Within r2SCAN, PtAlP (F-43m) is found to have a spectral width of the hyperbolic region of 0.00 eV, a chroma of 4, a perceptual lightness L* of 64, an a* (+ red, − green) of 0.00, a CIELAB yellow-blue coordinate b* of -4 and a lowest plasma energy ħω_p over all polarisations of 3.70 eV.